Calculations on HfTiS2Se2 (space group C2/m) with LDA yield a D(E) averaged from about 0.2 eV below to about 0.2 eV above EF of 0.141 states/eV per atom.